HfPdAu2 (Pmn21), element: Au / PBEsol, harmonic / PBEsol frequency of the lowest zone-center optical mode (imaginary given as negative) 61 cm-1 / ω$_{max}$(Γ) (PBEsol, no NAC) 174 cm-1 / minimum phonon wavenumber over wave vectors that double the unit cell (DFT-PBEsol, negative when imaginary) 43 cm-1 / PBEsol frequency of the most unstable phonon mode (negative, or 0 if no mode is unstable) 0 cm-1 / PBEsol highest phonon frequency ω$_{max}$ 178 cm-1 / ⟨ω$_{ph}$⟩ from PBEsol 115 cm-1